Computed values

compound, space group, method, r2SCAN gap with the coupling [eV]
C8H7BrO2Ru, P-1, r2SCAN with spin–orbit coupling, 2.74